[DFT-PBEsol] TaV3In2C2 in P3m1: bulk modulus = 173 GPa